Simulation summary

With LDA, we obtain for Sn-substituted perovskite CaTiO3 (5 Sn on Ti sites per 8 formula units) (one quasi-random cell, stress-free) (remark: not checked against measurements) an energy relative to 0.375 perovskite CaTiO3 + 0.625 perovskite CaSnO3 of 39.8 meV per formula unit.